First-principles data

* Ba3Cu2Au4 [C2/m]: r2SCAN meta-GGA hyperbolic spectral bandwidth Δ(ħω) 0.00 eV, average interband ε₂ between 800 and 2500 nm 17
* orthorhombic Al$_{3}$Y$_{2}$Si$_{4}$ [Cmce, #64]: r2SCAN meta-GGA interband part of Im ε(ω) at a photon energy of 3 eV 24, interband part of Im ε(ω) at a photon energy of 5 eV 8.0
* rhombohedral HfBi$_{2}$SrO$_{6}$ [R3, #146]: r2SCAN meta-GGA electric field gradient (EFG) V$_{zz}$ at strontium nuclei 7.36 ×10²¹ V/m², electric field gradient asymmetry η at the strontium nucleus 0.00, magnitude of C$_{Q}$(Sr) 54.3 MHz, highest Sr NQR frequency 9.04 MHz, electric field gradient (EFG) V$_{zz}$ at hafnium nuclei 12.0 ×10²¹ V/m², electric field gradient asymmetry η at the hafnium nucleus 0.00
* LaZnSn [P63/mmc]: r2SCAN meta-GGA plasma frequency 1.52 eV, √⟨v_F²⟩ 3.98 ×10⁵ m/s, resistivity–mean free path product (ρλ) 88.2 ×10⁻¹⁶ Ω m², minimum plasma energy ħω_p 1.16 eV, Drude plasma energy (maximum over directions) 1.68 eV, product of bulk resistivity and mean free path (ρ$_{0λ}$) along the optimal axis 75.0 ×10⁻¹⁶ Ω m²